Computed values

Within DFT-LDA, hexagonal ZrC2 (P6/mmm) (on the lattice of ZrB2) is found to have a density of states within about 0.2 eV of the Fermi level of 0.309 states/eV per atom and a mean Fermi velocity of 8.222 10⁵ m/s.
Within DFT (PBEsol), trigonal VMoC (P3m1) is found to have a density of states within about 0.2 eV of the Fermi level of 0.473 states/eV per atom, a mean Fermi velocity of 4.712 10⁵ m/s, a shear modulus (Hill average) of 154.6 GPa, a Young's modulus (Hill average) of 387.4 GPa, an elastic constant C11 of 517.2 GPa and an elastic constant C12 of 119.8 GPa.
L12 Zr3Al (at 4 GPa) was studied in DFT (PBE), where its density of states within about 0.2 eV of the Fermi level equals 0.719 states/eV per atom and its mean Fermi velocity equals 3.397 10⁵ m/s.
tetragonal SnS (P4_2/mmc) was studied in DFT (PBE), where its density of states within about 0.2 eV of the Fermi level equals 0.527 states/eV per atom and its mean Fermi velocity equals 4.645 10⁵ m/s.